rev-vdW-DF2 gives Sr₂PdNi₃Ge₄ (C222) a D(E) averaged from about 0.4 eV below to about 0.4 eV above EF of 0.582 states/eV per atom.

r²SCAN gives TaWN₂ (P3m1) a D(E) averaged from about 0.2 eV below to about 0.2 eV above EF of 0.564 states/eV per atom.

PBEsol+D3(BJ) predicts that a neutral Mg vacancy (VMg) in ordered Mg₀.₅Cd₀.₂₅Hg₀.₂₅Te (Amm2) (32 atoms per supercell, pure elements as reference) (remark: doubtful: it includes the strain energy of another functional's geometry) has a formation enthalpy of 3.82 eV.

MACE-MPA-0 (machine-learned potential) predicts that La₇Ac (Fm3̄m) has a ΔE_mix vs. Fm3̄m Ac and Fm3̄m La of 5.142 meV/atom, a Poisson's ratio (Hill) of 0.208, an aggregate compressional wave velocity VP of 2.612 km s⁻¹, a transverse acoustic velocity vT in polycrystalline form of 1.586 km s⁻¹ and an elastic Debye temperature θD of 155.3 K.

r2SCAN+D3(BJ)-ATM gives a Rb₂VCl₃F(100) slab (Immm) (film 10.5 angstroms in thickness) (remark: not the ground state) an IP of 2.76 eV.

PET-OMat-S+D3(BJ) (machine-learned potential) gives a neutral Se vacancy (VSe) (site 2 of 6) in ordered In₀.₅Ga₀.₅Se₀.₇₅Te₀.₂₅ (Pm) (32 atoms per supercell, pure elements as reference) a formation enthalpy of 2.21 eV.

GGA-PBEsol predicts that Sc₃RhAu₂ (P4/mmm) has a bulk modulus B0 of 127 GPa.

WC predicts that osmium monosilicide (Pm3̄m) has a D(E) averaged from about 0.4 eV below to about 0.4 eV above EF of 0.159 states/eV per atom.

GGA-PBEsol gives BaAs2Te2Se6 (P-1) a lattice parameter a of 5.481 angstrom, a lattice parameter b of 7.171 angstrom and a lattice parameter c of 8.623 angstrom.

GGA-PBEsol gives Hg₃S₂Se (Cm) a calculated energy gap between occupied and unoccupied states of 0.000 eV.

r2SCAN+SOC predicts that a Nb-on-vanadium substitution (Nb_V) in VIr₆Rh (P4/mmm) (substitution level 1/4) has a D(E) averaged from about 0.4 eV below to about 0.4 eV above EF of 0.879 states/eV per atom.

GGA-PBEsol gives a TiNi₄Al₅(110) slab (P4/mmm) (film 8.0 angstroms in thickness) a D(E) averaged from about 0.2 eV below to about 0.2 eV above EF of 0.585 states/eV per atom.

MEAM (force field) predicts that the (11-20) surface of CoPt3 (R-3m) (8.2 Å film) has a surface energy per unit area of 2.22 J m-2.

AM05 gives the (11-20) surface of PdAu2 (R-3m) (8.5 Å film) a workfunction of 4.91 eV.

HSE06 predicts that a Sb-on-Si substitution (SbSi) in Sc₂AlSi₂ (C2/m) (substitution level 1/12) has a D(E) averaged from about 0.4 eV below to about 0.4 eV above EF of 0.351 states/eV per atom.

r2SCAN+SOC gives BaZn₃Ga₄ (P4/mmm) (remark: doubtful) a D(E) averaged from about 0.4 eV below to about 0.4 eV above EF of 0.349 states/eV per atom.

HSE06 predicts that the (0001) surface of Ti2Mo5 (R-3m) (6.4 Å film) has a calculated energy band gap of 0.00 eV.

optPBE-vdW gives a CrMn₂Co(110) slab (P4/mmm) (film 8.1 angstroms in thickness) (remark: doubtful) a total magnetic moment per atom of 1.18 μB/atom.

HSE06 predicts that the (110) surface of TaNbMoCr (F-43m) (8.9 Å film) has a workfunction of 4.64 eV.

MACE-MPA-0 (machine-learned potential) predicts that V₃WB₈ (P6/mmm) has a ΔHf of -0.60 eV per atom.

GGA-PBEsol gives a neutral Mg vacancy (VMg) in Mg₄AlNbO₈ (F4̄3m) (56 atoms per supercell, pure elements as reference) a formation enthalpy of 8.27 eV.

HSE06 predicts that Rb₂InBiI₆ (Fm3̄m) has a ΔHf of -1.02 eV per atom.

r²SCAN gives a neutral C vacancy (VC) in Ta₅CN₄ (P6̄m2) (40-atom supercell) a mean outward relaxation of the nearest neighbours around the defect of 0.033 angstrom and a largest displacement magnitude among host-lattice atoms of 0.035 angstrom.

HSE06 gives Y2AuZn (Fm-3m) (remark: doubtful: it includes the strain energy of another functional's geometry) a ΔHf of -0.65 eV per atom.